Calculated properties

When tantala (space group Cmmm, No. 65) (biaxial ε∥ = +0.8%, (001) plane) is calculated with DFT (LDA), the maximum distance from O to its first-shell neighbors is 2.196 angstrom and the relative change in the (001) interplanar spacing is -0.084 %.
When ZrWO5 (space group Pmn2_1, No. 31) (biaxial ε∥ = +1.2%, (010) plane) is calculated with DFT (PBEsol), the maximum distance from O to its first-shell neighbors is 2.083 angstrom and the relative change in the (010) interplanar spacing is -0.629 %.
When Ti2N2O (space group Cmc2_1, No. 36) (biaxial ε∥ = -1.5%, (010) plane) is calculated with DFT (PBEsol), the maximum distance from O to its first-shell neighbors is 1.804 angstrom and the relative change in the (010) interplanar spacing is 2.032 %.
We ran DFT (PBEsol) on ordered YTa0.5Nb0.5O4 (space group C2, No. 5) (+0.75% strain applied along the [001] axis) and found that its maximum distance from O to its first-shell neighbors is 1.939 angstrom and its avg. transverse strain εT is -0.220 %.
We ran DFT (PBE) on CoVO4 (space group Cmmm) (-1% biaxial strain in the (100) plane) and found that its maximum distance from O to its first-shell neighbors is 1.897 angstrom and its relative change in the (100) interplanar spacing is 0.417 %.
We ran DFT (PBEsol) on ordered Ba0.5Sr0.5TiO3 (space group Amm2, No. 38) (biaxial ε∥ = +2.4%, (001) plane) and found that its maximum distance from O to its first-shell neighbors is 2.103 angstrom and its relative change in the (001) interplanar spacing is -1.228 %.
We ran DFT (PBE) on ordered Hf0.25Zr0.25Ti0.5O2 (space group Pm, No. 6) (biaxial ε∥ = +2%, (001) plane) and found that its maximum distance from O to its first-shell neighbors is 2.180 angstrom and its relative change in the (001) interplanar spacing is -2.319 %.
When Li2MnO2F (space group Cc, No. 9) (biaxial ε∥ = -2%, (001) plane) is calculated with DFT (PBEsol), the maximum distance from O to its first-shell neighbors is 2.215 angstrom and the relative change in the (001) interplanar spacing is 0.969 %.
When Nb2RuIrO8 (space group Cmmm, No. 65) (+3% strain applied along the [010] axis) is calculated with DFT (PBE), the maximum distance from O to its first-shell neighbors is 2.097 angstrom and the avg. transverse strain εT is -0.430 %.
We ran DFT (PBEsol) on ordered Cd0.5Zn0.5Mn2O4 (space group F222, No. 22) (biaxial ε∥ = -1.5%, (001) plane) and found that its maximum distance from O to its first-shell neighbors is 2.211 angstrom and its relative change in the (001) interplanar spacing is 2.266 %.
When La3NbO7 (space group Cmcm) (-2.4% uniaxial strain along [100]) is calculated with DFT (r2SCAN), the maximum distance from O to its first-shell neighbors is 2.429 angstrom and the avg. transverse strain εT is 0.953 %.
We ran DFT (PBEsol) on ordered Hf0.25Zr0.5Ti0.25O2 (space group C222, No. 21) (biaxial ε∥ = +3.6%, (001) plane) and found that its maximum distance from O to its first-shell neighbors is 2.201 angstrom and its relative change in the (001) interplanar spacing is -4.454 %.
When Sr2Ti2O3Se3 (space group Cmmm, No. 65) (external pressure of 3 GPa) is calculated with DFT (PBE), the maximum distance from O to its first-shell neighbors is 1.941 angstrom and the ΔV/V is -3.122 %.
We ran DFT (PBEsol) on monoclinic hafnia (space group P2_1/c, No. 14) (biaxial ε∥ = +2.4%, (001) plane) and found that its maximum distance from O to its first-shell neighbors is 2.264 angstrom and its relative change in the (001) interplanar spacing is -2.010 %.
We ran DFT (r2SCAN) on I2O5 (space group P21/c) (+3% biaxial strain in the (010) plane) and found that its maximum distance from O to its first-shell neighbors is 1.968 angstrom and its relative change in the (010) interplanar spacing is -1.923 %.
We ran DFT (PBEsol) on ordered Mg0.75Zn0.25O (space group Pmm2, No. 25) (biaxial ε∥ = +1.5%, (010) plane) and found that its maximum distance from O to its first-shell neighbors is 2.093 angstrom and its relative change in the (010) interplanar spacing is -1.066 %.